First-principles data

Calculations on Ru substituting for Pd in A15 V3Pd (Pm-3n) (1 in 8) with DFT-PBEsol yield a substitution energy of -0.63 eV.

Calculations on Gd substituting for Ti in Ruddlesden-Popper Sr2TiO4 (I4/mmm) (1 in 5) with DFT-r2SCAN (remark: doubtful: it includes the strain energy of another functional's geometry) yield a substitution energy of 3.86 eV.